Simulation summary

Crystal, System, Functional, Remark, Calculated mean energy of the minority-spin In p level in the gap (above the valence band edge) [eV], Calculated bottom of the minority-spin In p level in the gap (above the valence band edge) [eV], Calculated top of the minority-spin In p level in the gap (above the valence band edge) [eV], Filling of the minority-spin In p level in the gap [%], Share on In of the minority-spin In p level in the gap [%]
heavily In-doped 4H-SiC (P6_3mc) with 6.25% substitution on the C sublattice (3.0×10²¹ cm⁻³), "periodic supercell, dopant charge state q = 0, h site next to 4 Si, undoped r2SCAN cell parameters, site point group 3m, SOC not included", TASK on r2SCAN geometries, "not checked against measurements; another form is close in energy, and other methods may prefer it", 2.13, 1.43, 2.80, 79, 32
3C-SiC (space group F-43m) doped with 1.5×10²¹ cm⁻³ In occupying 3.12% of the C sites, "periodic dopants in charge state q = 0, undoped lattice parameters from r2SCAN, w/o SOC", LAK on r2SCAN geometries, not checked against measurements, 1.94, 1.59, 2.23, 66, 31